Simulation summary

formula  space group  case  functional  remark  result
ferroelectric LiNbO3  R3c  Mg substituting for Li, 1 in 8  PBE  -  substitution energy 0.08 eV
V2TaMoSi4  Pmm2  Zr substituting for V (next to 6 Si, 4 Ta and 2 V), 25% Zr  PBEsol  -  cell parameter a 2.936 Å; length of lattice vector b 7.871 Å; unit cell dimension c 5.062 Å; mean dopant-site bond length (CN = 12) 2.823 Å; volume change per atom 4.765 %
Ti3CN2  P-3m1  (10-10) surface, 5.2 Å film  PBEsol  -  work function φ 3.84 eV
YSc5N6  C2/m  -  PBE  -  bulk modulus B 189 GPa
Cd5Hg2SeTe6  Imm2  neutral Cd interstitial, 28-atom cell, from the pure elements  MACE-MPA-0 (machine-learned potential)  -  formation energy E_f 1.05 eV
trigonal ordered Mg₀.₂₅Cd₀.₅Zn₀.₂₅S (11-20) surface  P3m1  d_slab = 10.0 Å  PW91  -  valence band maximum below the vacuum level 6.07 eV
Na2Sn5Bi  I4/mmm  -  MACE-MPA-0 (machine-learned potential)  -  volume per atom 27.2 A^3/atom
orthorhombic CoFe (010) surface  Imma  d_slab = 5.9 Å  PBEsol  -  work function φ 4.94 eV
rock-salt YBi  Fm-3m  (001) surface, 15.8 Å film  PBE  -  work function φ 3.97 eV
monoclinic As₂Br₂ScV  Pm  two-dimensional crystal, 1 monolayer  r²SCAN  doubtful  valence band maximum below the vacuum level 5.29 eV
rhombohedral MoTa  R-3m  neutral Mo-on-Ta antisite defect (MoTa) (next to 2 Mo and 6 Ta), Ta-rich environment, 32 atoms per supercell  r²SCAN  -  formation energy E_f -0.22 eV
PdPtSbBi  P3m1  neutral Pt-on-Bi antisite, 36-atom cell  PBE  -  mean radial displacement of the defect's first coordination shell (positive outward) -0.117 Å; maximum host-atom displacement Δr_max 0.191 Å